r²SCAN run on ordered Hf0.5Zr0.5O2 (No. 7), W–Ga complex (W_Hf–Ga_Hf), ferroelectric orthorhombic phase with alternating (001) planes of Hf and Zr, q = +1 (remark: such values missed their lab check, which had only other elements) finished: Zr 3d XPS binding energy shift from the pristine host (initial-state approximation, one atom 4.5 Å away from the defect center) = 0.00 eV, Zr 3d XPS binding energy shift from the pristine host (initial-state approximation, one atom 5.0 Å away from the defect center) = 0.34 eV
r²SCAN run on monoclinic ZrO2 (No. 14), Nb–La complex (Nb_Zr–La_Zr), q = 0 (remark: such values missed their lab check, which had only other elements) finished: Zr 3d XPS binding energy shift from the pristine host (initial-state approximation, one atom 2.8 Å away from the defect center) = 0.07 eV